Calculated properties

harmonic transition-state theory on r2SCAN+rVV10//rev-vdW-DF2 predicts that the surface reaction Mo(CH2CHCH2)(ads) + O(ads) → Mo(CH2CCH2)(ads) + OH(ads) on Mo(111) (remark: the same calculation in rev-vdW-DF2 missed its lab check on barriers) has a log10 of the forward rate constant in s⁻¹ (200 °C, per site at unit coverages) of -0.2, a log10 of the forward rate constant in s⁻¹ (300 °C, per site at unit coverages) of 2.0, a log10 of the forward rate constant in s⁻¹ (400 °C, per site at unit coverages) of 3.6 and a log10 of the backward rate constant in s⁻¹ (300 °C, per site at unit coverages) of 6.4.
harmonic transition-state theory on RPBE//rev-vdW-DF2 gives the H-transfer step from adsorbed CHCHO to the Rh(211) surface, CHCHO* → CHCO* + H* a log10 of the forward rate constant in s⁻¹ (200 °C) of 2.4, a log10 of the forward rate constant in s⁻¹ (300 °C) of 4.3, a log10 of the forward rate constant in s⁻¹ (400 °C) of 5.6 and a log10 of the backward rate constant in s⁻¹ (300 °C, per site at unit coverages) of 0.5.
harmonic transition-state theory on rev-vdW-DF2 gives the H-transfer step from adsorbed CH3C(C)CH to the Ru(10-15) surface, CH3C(C)CH* → CH3C(C)C* + H* (remark: this method missed its lab check on barriers) a log10 of the forward rate constant in s⁻¹ (200 °C) of 1.4, a log10 of the forward rate constant in s⁻¹ (300 °C) of 3.5, a log10 of the forward rate constant in s⁻¹ (400 °C) of 5.0 and a log10 of the backward rate constant in s⁻¹ (300 °C, per site at unit coverages) of 5.1.
harmonic transition-state theory on RPBE//rev-vdW-DF2 predicts that the reaction Cu(CF3C(O)CC(CF3)O)(vtms)* → Cu(vtms)* + CF3C(O)CC(CF3)O* on Cu(111) (vtms: vinyltrimethylsilane, SiC5H12) (remark: no saddle was found on the path) has a log10 of the forward rate constant in s⁻¹ (200 °C) of 13.0, a log10 of the forward rate constant in s⁻¹ (300 °C) of 13.1 and a log10 of the forward rate constant in s⁻¹ (400 °C) of 13.1.
harmonic transition-state theory on RPBE//rev-vdW-DF2 gives the reaction SiF* + H* → HF* + Si* on Mo/Si-terminated tetragonal MoSi2(110) (remark: a lower path, on which other bonds change too, may exist) a log10 of the forward rate constant in s⁻¹ (200 °C, per site at unit coverages) of -8.2, a log10 of the forward rate constant in s⁻¹ (300 °C, per site at unit coverages) of -4.5, a log10 of the forward rate constant in s⁻¹ (400 °C, per site at unit coverages) of -1.9 and a log10 of the backward rate constant in s⁻¹ (300 °C, per site at unit coverages) of 5.1.
harmonic transition-state theory on RPBE//rev-vdW-DF2 predicts that the reaction Al(CH3CH(CH2)CH3)2(dmap)* → Al(CH3CH(CH2)CH3)2* + dmap* on Al-terminated θ-CuAl2(001) (dmap: 1-dimethylamino-2-propoxide) (remark: the barrier may be too low, as DFT didn't follow the whole path; DFT didn't follow the whole path; the reactant is unbound in this method, so this means little) has a log10 of the forward rate constant in s⁻¹ (200 °C) of 7.3, a log10 of the forward rate constant in s⁻¹ (300 °C) of 8.4 and a log10 of the forward rate constant in s⁻¹ (400 °C) of 9.1.
harmonic transition-state theory on RPBE//rev-vdW-DF2 predicts that the reaction TaH3(Cp)* → TaH3* + (Cp)* on N-terminated ε-TaN(10-11) (remark: a much lower path may exist; DFT didn't follow the whole path) has a log10 of the forward rate constant in s⁻¹ (200 °C) of -8.4, a log10 of the forward rate constant in s⁻¹ (300 °C) of -4.6, a log10 of the forward rate constant in s⁻¹ (400 °C) of -1.9 and a log10 of the backward rate constant in s⁻¹ (300 °C, per site at unit coverages) of 6.4.
harmonic transition-state theory on r2SCAN+rVV10//rev-vdW-DF2 gives HCHO* → CH2* + O* on Ni/Si-terminated NiSi(111) (remark: the same calculation in rev-vdW-DF2 missed its lab check on barriers) a log10 of the forward rate constant in s⁻¹ (200 °C) of 5.2, a log10 of the forward rate constant in s⁻¹ (300 °C) of 6.5, a log10 of the forward rate constant in s⁻¹ (400 °C) of 7.5, a log10 of the backward rate constant in s⁻¹ (300 °C, per site at unit coverages) of -4.7 and a log10 of the reaction probability per collision from the gas (300 °C) of 0.0.